Crystal; Symmetry; Case; Theory; Remark; Result; lab value
TaNbSi3C5; P3m1; -1% uniaxial strain along [1-100]; PBEsol; -; "density of electronic states g(E) within roughly 0.2 eV on either side of the Fermi level 0.356 states/eV per atom; energy difference ΔE with respect to the unstrained lattice 1.351 meV per atom; uniaxial stress (tension positive) -3.508 GPa"; -
Ti₂TaCu; I4/mmm; -; WC; doubtful: it includes the strain energy of another functional's geometry; formation enthalpy 0.01 eV atom⁻¹; -
Cd₅Se₄Te; R3m; -; SevenNet-0 (machine-learned potential); -; lowest zone-centre optic mode frequency (negative when imaginary) 21.52 cm^-1; -
CV₂; P-3m1; -; r2SCAN; -; "density of electronic states g(E) within roughly 0.2 eV on either side of the Fermi level 0.418 states/eV per atom; average electron speed at the Fermi level 2.375 10⁵ m/s; G_Hill 116.6 GPa; E_VRH 300.7 GPa; elastic tensor component C11 466.8 GPa; elastic tensor component C12 146.9 GPa"; -
chalcopyrite CuAlS₂; -; +0.5% (001) biaxial strain; r2SCAN; -; computed band gap 2.25 eV; unstrained CuAlS2 (chalcopyrite, I-42d): band gap 3.5 eV (direct)
GeIBr₂; C2/m; -; rev-vdW-DF2; -; mean atomic volume 37.8 Å3/atom; -
La₂Ni₂Au; Cmmm; under biaxial strain of -2.4% in the (001) plane, other dimensions fixed; MACE-MPA-0 (machine-learned potential); -; "energy difference ΔE with respect to the unstrained lattice 12.62 meV per atom; average of the two in-plane principal stresses (tension taken as positive) -4.091 GPa"; -
Ni3AlZn2Ga; C2/m; -1.6% biaxial strain in the (010) plane; PBEsol; -; "density of electronic states g(E) within roughly 0.2 eV on either side of the Fermi level 0.490 states/eV per atom; energy difference ΔE with respect to the unstrained lattice 6.256 meV per atom; average of the two in-plane principal stresses (tension taken as positive) -4.789 GPa"; -
Zr2FeIn3; P63/mmc; -; HSE06; "not the ground state; doubtful"; mean atomic volume 20.6 Å3/atom; -
Mn₂Co₃Au₃; Pmmm; -; PBEsol; -; "density of electronic states g(E) within roughly 0.2 eV on either side of the Fermi level 0.954 states/eV per atom; spin polarisation near the Fermi level -50.39 %; G_Hill 75.61 GPa; E_VRH 198.4 GPa; maximum local spin moment 3.440 μ_B; ν_VRH 0.312"; -
Li₃Ba₂SrAsSb₂; Amm2; -; r2SCAN; -; formation enthalpy -1.08 eV atom⁻¹; -
AlNiO₃; R3c; -; rSCAN; -; magnetic moment 0.20 μB per atom; -
Ir₃Al; I4/mcm; -1% (001) biaxial strain; r2SCAN; -; ε_⊥ (normal to the (001) plane) 0.915 %; -
HfSnPt₂S₈; C2/c; -; PET-OMAD-S+D3(BJ) (machine-learned potential); -; mean atomic volume 19.6 Å3/atom; -
zinc-blende CdSe; F-43m; uniaxial strain ∥ [111]: +0.75%; HSE06; -; "computed direct band gap 1.469 eV; reciprocal of the direction-averaged inverse hole effective mass 0.263 m_0; energy difference ΔE with respect to the unstrained lattice -0.274 meV per atom; uniaxial stress (tension positive) 0.437 GPa"; "unstrained CdSe (P63mc): hole mass 0.6 m_e; unstrained CdSe (zincblende, F-43m): band gap 1.7 eV (300 K)"
CSe; Pnma; -; rev-vdW-DF2; -; computed band gap 2.03 eV; -
Ta3PdIr2; P4/mmm; -; SOGGA11; -; mean atomic volume 16.3 Å3/atom; -
W₃MoMn₈; P3m1; -; SCAN; -; "589 nm reflectivity 67.17 %; refractive index at 589 nm 2.971; imaginary part of the refractive index at 589 nm 4.520; refractive index at 193 nm 0.992; imaginary part of the refractive index at 193 nm 2.813"; -
UCoGa; P-62m; +0.8% (0001) biaxial strain; PBEsol; -; "lattice parameter along the a axis 6.483 Å; lattice parameter c 3.922 Å; calculated density 12.79 g/cm^3; mean nearest-neighbour distance 2.588 Å; minimum distance from U to its nearest neighbors 2.754 Å; longest U bond length in the first coordination shell 3.350 Å"; "unstrained UCoGa (Fe2P type, P-62m): a = 6.691 Å (298 K); unstrained UCoGa (P-62m): density 11.96 g/cm³ (300 K)"
Sr₂Pt₄AgSb₃; P-4m2; uniaxial strain ∥ [001]: -4.5%; r2SCAN; doubtful; energy difference ΔE with respect to the unstrained lattice 9.645 meV per atom; -
Au₂Ag₂Ga; P4/mbm; uniaxial strain ∥ [110]: -2%; PBEsol; doubtful; energy difference ΔE with respect to the unstrained lattice 2.577 meV per atom; -
LiS₈; Cm; -; rMS-RPBEl; doubtful: the average over energy may be far from the value at the Fermi level itself, and can even change the other way; density of electronic states g(E) within roughly 0.2 eV on either side of the Fermi level 0.186 states/eV per atom; -
SrCuSe₂; P4/mmm; -; r2SCAN; -; "density of electronic states g(E) within roughly 0.2 eV on either side of the Fermi level 0.288 states/eV per atom; average electron speed at the Fermi level 7.319 10⁵ m/s"; -
Mg₂SnSiN₄; I-4; -; MACE-MPA-0+D3(BJ) (machine-learned potential); -; "G_Hill 73.52 GPa; E_VRH 189.0 GPa; elastic tensor component C11 199.2 GPa; elastic tensor component C12 111.1 GPa; elastic tensor component C13 125.4 GPa; elastic tensor component C33 198.4 GPa"; -
BaCa₅ZrO₈; Immm; -; HSE06; -; formation enthalpy -3.07 eV atom⁻¹; -
VCo₃Ge₃Si; R3; -; MGGAC; -; density of electronic states g(E) within roughly 0.2 eV on either side of the Fermi level 0.854 states/eV per atom; -
LaCuPb; P6₃mc; -; HSE12; -; mean atomic volume 25.6 Å3/atom; -
double perovskite Cs₂NaYbCl₆; -; +1.2% (001) biaxial strain; TASK; doubtful; reciprocal of the direction-averaged inverse hole effective mass 2.218 m_0; -
PbCd₅Se₄Te₂; P3m1; -; SG4; -; formation enthalpy -0.40 eV atom⁻¹; -
CaAl₂Sb; P4/mmm; -; r2SCAN; doubtful: the k-mesh, or the interpolation on it, may be too coarse; "mean nearest-neighbour distance 3.108 Å; lattice parameter along the a axis 4.395 Å; lattice parameter c 4.661 Å"; -
Fe₂Pt₇; P-62m; -; EAM (force field); without LO-TO splitting; highest phonon wavenumber at q = 0 (without LO–TO splitting) 213 cm^-1; -
Cs₄Ca₄AsPSb₂; Aem2; pressurized to 4.5 GPa; HSE06; -; computed band gap 2.36 eV; -